First-principles data

- (100)-oriented Heusler Ni2MnGe surface, half a layer of Ni termination above MnGe: r2SCAN site-projected magnetic moment of the outermost Ni atoms 0.43 μB